- Ti<sub>4</sub>O<sub>3</sub>F<sub>9</sub> [#5]: r²SCAN+U nearest neighbours (Ti–O) 1.71 Å, nearest neighbours (Ti–F) 1.89 Å
- Ca<sub>3</sub>MgFe<sub>2</sub>(CO<sub>3</sub>)<sub>6</sub> [#2]: r²SCAN+U nearest neighbours (C–O) 1.28 Å, nearest neighbours (Mg–O) 2.08 Å, nearest neighbours (Fe–O) 2.10 Å, nearest neighbours (Ca–O) 2.35 Å
- CoTe<sub>6</sub>O<sub>13</sub> [#2]: r²SCAN+U nearest neighbours (Te–O) 1.86 Å, nearest neighbours (Co–O) 2.06 Å
- Zn3Te2Se [Cc]: r²SCAN+rVV10 nearest neighbours (Zn–Se) 2.46 Å, nearest neighbours (Zn–Te) 2.62 Å
- cesium uranyl trinitrate [#167]: r2SCAN meta-GGA nearest neighbours (N–O) 1.21 Å, nearest neighbours (U–O) 1.77 Å, nearest neighbours (Cs–O) 3.11 Å
- K<sub>2</sub>PdAs<sub>2</sub> [#63]: r²SCAN+rVV10 nearest neighbours (As–As) 2.41 Å, nearest neighbours (Pd–As) 2.51 Å, nearest neighbours (K–Pd) 3.28 Å, nearest neighbours (K–As) 3.30 Å
- dinitrogen tetraoxide [#2]: r²SCAN+rVV10 nearest neighbours (N–O) 1.19 Å
- Ga2HfF6 [P42/mnm]: r²SCAN+rVV10 nearest neighbours (Hf–F) 1.99 Å, nearest neighbours (Ga–F) 2.24 Å
- Ca2Ti7O16 [R-3]: r2SCAN meta-GGA nearest neighbours (Ti–O) 1.91 Å, nearest neighbours (Ca–O) 2.36 Å
- KSnAs [#186]: r²SCAN+rVV10 nearest neighbours (Sn–As) 2.72 Å, nearest neighbours (K–As) 3.28 Å
- Gd(SeO<sub>3</sub>)Cl [#62]: r2SCAN meta-GGA nearest neighbours (Se–O) 1.67 Å, nearest neighbours (Gd–O) 2.24 Å, nearest neighbours (Gd–Cl) 2.76 Å
- SrBiO2(NO3) [Cm]: r2SCAN meta-GGA nearest neighbours (N–O) 1.25 Å, nearest neighbours (Bi–O) 2.18 Å, nearest neighbours (Sr–O) 2.48 Å